Within HSE06 hybrid DFT, a neutral vacant Te site (next to 6 Te) in SbTe5 (P2/m, No. 10) (periodic cell with 48 atoms) is found to have a mean density of states in a window of roughly ±0.4 eV centred on E_F of 0.381 states/eV per atom.

Within r2SCAN+SOC, Si-site Zn in dihafnium silicide (I4/mcm, No. 140) (1 out of 8) (remark: doubtful: it includes the strain energy of another functional's geometry) is found to have a ΔE_sub of 1.99 eV.

AgCo3Cu3 (Cm, No. 8) was studied in DFT-LDA, where its mean density of states in a window of roughly ±0.4 eV centred on E_F equals 0.761 states/eV per atom, its spin polarization near E_F equals -47.71 % and its maximum atom-resolved spin moment equals 1.605 μB.

Within DFT (PBEsol), Cu3Zr4 (I4/mmm, No. 139) is found to have an elastic constant C33 of 166.7 GPa, an elastic constant C44 of 67.40 GPa, a Poisson's ratio (Hill) of 0.322, a polycrystalline longitudinal elastic wave velocity v_l of 5.029 km/s, an isotropic aggregate V_S of 2.578 km/s and a θ_D^el of 330.2 K.

Within r2SCAN meta-GGA, Al16As5P10Si (Cc, No. 9) (distant dopant pair) is found to have an E_int of the pair (< 0 for attraction) of -0.074 eV.

a CsGaSe2(001) slab (C2/c, No. 15) (film 11.3 angstroms in thickness) was studied in DFT-LDA, where its ionization energy equals 5.13 eV.

Within r2SCAN+SOC, a neutral vacant Mg site in Al2Ga2Mg (I4/mmm, No. 139) (45-atom supercell, referenced to the pure elements) (remark: doubtful: it includes the strain energy of another functional's geometry) is found to have an E_form of 0.52 eV.

Within PET-OMat-S (machine-learned potential), In4GaNAs4 (I-4) is found to have an elastic constant C44 of 39.81 GPa, a Poisson's ratio (Hill) of 0.278, an empirical-model Hv of 4.623 GPa, a polycrystalline longitudinal elastic wave velocity v_l of 4.230 km/s, an isotropic aggregate V_S of 2.345 km/s and a θ_D^el of 265.5 K.

AgSe4SiSn (C2, No. 5) was studied in r2SCAN meta-GGA, where its V/N equals 29.2 Å³/atom.

Within rVV10, PtSe8SnV2 (C2/m, No. 12) is found to have a magnetic moment of 0.19 μB per atom.

Neutral interstitial Ti in GeO4Ti (Cm, No. 8) (36-atom supercell, referenced to the pure elements) was studied in HSE06 hybrid DFT (remark: doubtful: it includes the strain energy of another functional's geometry), where its E_form equals -0.38 eV.

SnPb4Se5S (C2/m) was studied in DFT (PBEsol), where its V/N equals 27.7 Å³/atom.

Mg3S2Te (Cm, No. 8) was studied in HSE06+BSE, where its index of refraction at 589 nm (excitons included) equals 2.408.

Ca2MgO3 (P-3m1, No. 164) was studied in HSE06 hybrid DFT, where its lattice parameter a equals 3.258 Å and its length of lattice vector c equals 7.996 Å.

A neutral vacant Cu site (next to 1 Cu and 2 Si) in Cu4Si2Y3 (C2/m, No. 12) (27-atom supercell, referenced to the pure elements) was studied in DFT (PBEsol), where its E_form equals 1.36 eV.

NbSe8Ta2W (Pmm2, No. 25) was studied in vdW-DF-cx, where its mean density of states in a window of roughly ±0.4 eV centred on E_F equals 0.587 states/eV per atom.

Within vdW-DF3-opt2, Sn-site Pd in L12 Pt3Sn (Pm-3m, No. 221) (1 out of 8) is found to have a mean density of states in a window of roughly ±0.4 eV centred on E_F of 0.630 states/eV per atom.

Within HSE06 hybrid DFT, an α-quartz germanium(IV) oxide(10-11) slab (film 6.9 angstroms in thickness) is found to have a surface energy σ of 1.29 J/m^2.

A two-dimensional crystal of InSSbTe2 (Pm, No. 6) (thickness 1 layer) was studied in HSE06+D3, where its mean nearest-neighbor separation equals 2.726 Å, its geometric thickness (center to center of the outermost atoms) equals 7.090 Å, its lattice parameter a equals 4.202 Å and its lattice constant b equals 7.043 Å.

Experiment gives bulk AuIn (phase not stated) a band gap of 0 eV (a metal, no gap). Within HISS+SOC, the (10-10) surface of AuIn (P63/mmc) (3.7 Å film) is found to have a calculated bandgap energy of 0.00 eV.

Within HSE06 hybrid DFT, Pb substituting for Mo in beta-MoGe2 (I4/mmm) (6.25% Pb) is found to have a mean density of states in a window of roughly ±0.4 eV centred on E_F of 0.234 states/eV per atom.

A neutral Zn vacancy in CdZnI4 (P-4m2) (24-atom cell, from the pure elements) was studied in DFT-LDA (remark: doubtful: it includes the strain energy of another functional's geometry), where its E_form equals 2.91 eV.

Within r2SCAN-L, vanadium at a substitutional site in aluminium (I4/mmm, No. 139) (1 out of 36) (remark: doubtful: it includes the strain energy of another functional's geometry) is found to have a ΔE_sub of -0.63 eV.

Within PBEsol+SOC, Au4CeZn2 (I4/mmm, No. 139) is found to have a mean density of states in a window of roughly ±0.4 eV centred on E_F of 1.362 states/eV per atom, a maximum atom-resolved spin moment of 0.363 μB and a highest atom-resolved orbital moment m_L in absolute value of 0.363 μB.